{"compound": "Ru(EtCp)2 adsorbed on a free sheet of graphene", "system": "coverage 0.77 per nm², intact", "method": "r2SCAN+rVV10", "shortest nonbonded H···C distance between adsorbate H and surface C [Å]": 2.61}